DFT results

reaction RuCp2(g) + 1/3 (CH3)3CNH2(g) → Ru(s) + 2 CpH(g) + 1/3 CH3CCH(g) + 1/3 HCN(g) by ωB97M-V with measured sublimation enthalpies (remark: this method missed its lab check) => reaction enthalpy at 298 K 1.72 eV
reaction MoO2Br2(g) + 3/8 (CH3)2NNH2(g) → Mo(s) + 3/4 CO2(g) + 3/8 N2(g) + 2 HBr(g) + 1/2 H2O(g) by ωB97M-V with measured sublimation enthalpies (remark: this method missed its lab check) => reaction enthalpy at 298 K -0.60 eV
reaction NbCp(CO)4(g) + 16/3 SiH2Cl2(g) → NbSi2(s) + 10/3 SiHCl3(g) + 5/3 CH3CCH(g) + 4 CO(g) + 5/2 H2(g) + 2/3 HCl(g) by ωB97M(2) with measured sublimation enthalpies and rev-vdW-DF2's formation energy of the solid (remark: the same calculation in ωB97M-V missed its lab check) => reaction enthalpy at 298 K 2.79 eV
reaction Pt(acac)2(g) + 3 SiH2Cl2(g) → PtSi(s) + 2 CH3C(O)CHCCH2(g) + 2 SiCl2(g) + H2(g) + 2 HCl(g) + 2 H2O(g), acac: acetylacetonate by ωB97M-V with measured sublimation enthalpies and rev-vdW-DF2's formation energy of the solid (remark: this method missed its lab check) => reaction enthalpy at 298 K 4.55 eV
the reaction RhCl(PF3)2(g) + 1/4 CH3OH(g) + 1/8 O2(g) → Rh(s) + 2 PF3(g) + 1/4 CO2(g) + HCl(g) by ωB97M(2) with measured sublimation enthalpies (remark: the same calculation in ωB97M-V missed its lab check) => reaction enthalpy at 298 K -0.70 eV
the reaction TiBr4(g) + 4 SiH2I2(g) → TiSi2(s) + 2 SiI2(g) + 4 HBr(g) + 4 HI(g) by ωB97M-V with measured sublimation enthalpies and rev-vdW-DF2's formation energy of the solid (remark: this method missed its lab check) => reaction enthalpy at 298 K 7.00 eV
the reaction NiCp(NO)(g) + 4 SiH2I2(g) → NiSi2(s) + CpH(g) + 2 SiI4(g) + 7/2 H2(g) + NO(g) by ωB97M-V with measured sublimation enthalpies and rev-vdW-DF2's formation energy of the solid (remark: this method missed its lab check) => reaction enthalpy at 298 K -1.80 eV
reaction 3 Al(CH3)3(g) + TiI4(g) → Al3Ti(s) + 5/2 C2H6(g) + 4 CH3I(g) by CCSD(T) with measured sublimation enthalpies and rev-vdW-DF2's formation energy of the solid => reaction enthalpy at 298 K 1.49 eV
reaction 3 Mo(CO)6(g) + 1/3 Si3H8(g) → Mo3Si(s) + 18 CO(g) + 4/3 H2(g) by ωB97M(2) with measured sublimation enthalpies and rev-vdW-DF2's formation energy of the solid (remark: the same calculation in ωB97M-V missed its lab check) => reaction enthalpy at 298 K 7.59 eV
reaction Ti(C6H6)2(g) + AlH3(N(CH3)3)(g) → TiAl(s) + 11/6 C6H6(g) + N(CH3)3(g) + CH4(g) by ωB97M-V with measured sublimation enthalpies and rev-vdW-DF2's formation energy of the solid (remark: this method missed its lab check) => reaction enthalpy at 298 K -2.44 eV
net ALD reaction Mo(PF3)6(g) + 2 SiH3N(CH3)2(g) → MoSi2(s) + 2 H2(g) + 6 PF3(g) + 2 HN(CH3)2(g) by ωB97M(2) with measured sublimation enthalpies and rev-vdW-DF2's formation energy of the solid (remark: the same calculation in ωB97M-V missed its lab check) => reaction enthalpy at 298 K 1.90 eV
reaction Co(Me-amd)2(g) + 2 SiH4(g) → CoSi2(s) + HMe-amd(g) + CH3NCNCH3(g) + 1/2 C2H4(g) + 4 H2(g), HMe-amd: N,N'-dimethylacetamidine, Me-amd: N,N'-dimethylacetamidinate by ωB97M-V with measured sublimation enthalpies and rev-vdW-DF2's formation energy of the solid (remark: this method missed its lab check) => reaction enthalpy at 298 K -1.21 eV
the reaction ScCp2Cl(g) + 2 [Al(N(CH3)2)3]2(g) → Al3Sc(s) + AlCl(g) + 12 CH3NCH2(g) + 5 C2H2(g) + 6 H2(g) by ωB97M-V with measured sublimation enthalpies and rev-vdW-DF2's formation energy of the solid (remark: this method missed its lab check) => reaction enthalpy at 298 K 33.56 eV
reaction 3 Ir(EtCp)(cod)(g) + 10 SiH3Cl(g) → Ir3Si5(s) + 3 cyclo[C(CHCH3)CHCHCHCH](g) + 3 CHCCCH(g) + 5 SiCl2(g) + 6 C2H2(g) + 51/2 H2(g), cod: 1,5-cyclooctadiene by CCSD(T) with measured sublimation enthalpies and rev-vdW-DF2's formation energy of the solid => reaction enthalpy at 298 K 31.42 eV
reaction 5 Ta(CH3)3Cl2(g) + 32 SiHCl3(g) → Ta5Si3(s) + 15 SiCl3CH3(g) + 14 SiCl4(g) + 27/2 H2(g) + 5 HCl(g) by ωB97M-V with measured sublimation enthalpies and rev-vdW-DF2's formation energy of the solid (remark: this method missed its lab check) => reaction enthalpy at 298 K -15.10 eV
reaction 2 Rh(acac)3(g) + 9 Al(N(CH3)2)3(g) + 15/2 H2(g) → Rh2Al9(s) + 6 CH3CHCH2(g) + 27 CH3NCH2(g) + 6 C2H4(g) + 12 H2O(g), acac: acetylacetonate by ωB97M-V with measured sublimation enthalpies and rev-vdW-DF2's formation energy of the solid (remark: this method missed its lab check) => reaction enthalpy at 298 K 29.04 eV
the reaction Ru(CO)5(g) + 6 Al(C2H5)3(g) → RuAl6(s) + 9 C2H4(g) + 9 C2H6(g) + 5 CO(g) by CCSD(T) with measured sublimation enthalpies and rev-vdW-DF2's formation energy of the solid => reaction enthalpy at 298 K 0.41 eV
the reaction 1/2 [RhCl3]2(g) + Si2H6(g) → RhSi(s) + SiHCl3(g) + 5/2 H2(g) by CCSD(T) with measured sublimation enthalpies and rev-vdW-DF2's formation energy of the solid => reaction enthalpy at 298 K -6.94 eV
reaction 3 RhCp(CO)2(g) + 4 SiH4(g) → Rh3Si4(s) + 3 CpH(g) + 6 CO(g) + 13/2 H2(g) by ωB97M(2) with measured sublimation enthalpies and rev-vdW-DF2's formation energy of the solid (remark: the same calculation in ωB97M-V missed its lab check) => reaction enthalpy at 298 K -2.53 eV
reaction Co(acac)2(g) + 2 Al(CH3)2Cl(g) → CoAl(s) + 1/2 AlCl3(g) + 1/2 AlCl(g) + 7/2 C2H4(g) + 4 CO(g) + 3 CH4(g), acac: acetylacetonate by ωB97M-V with measured sublimation enthalpies and rev-vdW-DF2's formation energy of the solid (remark: this method missed its lab check) => reaction enthalpy at 298 K 3.79 eV
reaction 5 MoO2Br2(g) + 8 SiCl4(g) + 21 H2(g) → Mo5Si3(s) + 5 SiBr2Cl2(g) + 22 HCl(g) + 10 H2O(g) by ωB97M(2) with measured sublimation enthalpies and rev-vdW-DF2's formation energy of the solid (remark: the same calculation in ωB97M-V missed its lab check) => reaction enthalpy at 298 K 6.15 eV
reaction of 2 RuH2(PF3)4(g) with 6 SiH3Cl(g) to give Ru2Si3(s), 8 PF3(g), 3 SiCl2(g) and 11 H2(g) by ωB97M(2) with measured sublimation enthalpies and rev-vdW-DF2's formation energy of the solid (remark: the same calculation in ωB97M-V missed its lab check) => reaction enthalpy at 298 K 5.93 eV
reaction Rh(CH2CHCH2)(CO)2(g) + 2 Al(CH3)2Cl(g) → RhAl(s) + Al(CH3)Cl2(g) + CH3CHCH2(g) + 3/2 C2H2(g) + 2 CO(g) + 5/2 H2(g) by ωB97M(2) with measured sublimation enthalpies and rev-vdW-DF2's formation energy of the solid (remark: the same calculation in ωB97M-V missed its lab check) => reaction enthalpy at 298 K 2.60 eV
reaction Al(CH3)3(g) + 1/3 [CuI]3(g) → Cu(s) + Al(CH3)2I(g) + CH3(g) by ωB97M(2) with measured sublimation enthalpies (remark: the same calculation in ωB97M-V missed its lab check) => reaction enthalpy at 298 K 1.17 eV
reaction Ir(MeCp)(cod)(g) + 14 (CH3)2NNH2(g) → Ir(s) + 14 CH3NCH2(g) + 14 HCN(g) + 47/2 H2(g), cod: 1,5-cyclooctadiene by ωB97M-V with measured sublimation enthalpies (remark: this method missed its lab check) => reaction enthalpy at 298 K 19.81 eV
reaction 2 Ir(acac)3(g) + 9 Al(N(CH3)2)3(g) → Ir2Al9(s) + 15 CH3NCH2(g) + 12 C2H4(g) + 12 HCN(g) + 12 CO(g) + 45/2 H2(g) + 6 CH4(g), acac: acetylacetonate by ωB97M(2) with measured sublimation enthalpies and rev-vdW-DF2's formation energy of the solid (remark: the same calculation in ωB97M-V missed its lab check) => reaction enthalpy at 298 K 50.65 eV
reaction Ir(acac)(CO)2(g) + 2 AlCl3(g) + 2 H2(g) → IrAl(s) + Al(acac)Cl2(g) + 2 CO(g) + 4 HCl(g), acac: acetylacetonate by CCSD(T) with measured sublimation enthalpies and rev-vdW-DF2's formation energy of the solid => reaction enthalpy at 298 K 0.70 eV
the reaction Ru(EtCp)2(g) + SiH4(g) → RuSi(s) + 2 cyclo[C(CHCH3)CHCHCHCH](g) + 3 H2(g) by CCSD(T) with measured sublimation enthalpies and rev-vdW-DF2's formation energy of the solid => reaction enthalpy at 298 K 1.29 eV
the reaction TaCp(CO)4(g) + 2 SiH4(g) → TaSi2(s) + 5/3 CH3CHCH2(g) + 4 CO(g) + 3/2 H2(g) by ωB97M-V with measured sublimation enthalpies and rev-vdW-DF2's formation energy of the solid (remark: this method missed its lab check) => reaction enthalpy at 298 K -0.81 eV
reaction Al(CH3CH(CH2)CH3)3(g) + Ni(PF3)4(g) → NiAl(s) + 3 CH3C(CH2)CH3(g) + 4 PF3(g) + 3/2 H2(g) by ωB97M(2) with measured sublimation enthalpies and rev-vdW-DF2's formation energy of the solid (remark: the same calculation in ωB97M-V missed its lab check) => reaction enthalpy at 298 K 4.48 eV
reaction TiCl4(g) + 1/2 Si2Cl6(g) + 7/2 H2(g) → TiSi(s) + 7 HCl(g) by ωB97M-V with measured sublimation enthalpies and rev-vdW-DF2's formation energy of the solid (remark: this method missed its lab check) => reaction enthalpy at 298 K 4.28 eV
the reaction Cu(P(CH3)3)(acac)(g) + 3 AlH3(N(CH3)3)(g) → CuAl2(s) + AlH2(acac)(g) + 3 N(CH3)3(g) + P(CH3)3(g) + 7/2 H2(g), acac: acetylacetonate by ωB97M-V with measured sublimation enthalpies and rev-vdW-DF2's formation energy of the solid (remark: this method missed its lab check) => reaction enthalpy at 298 K -1.56 eV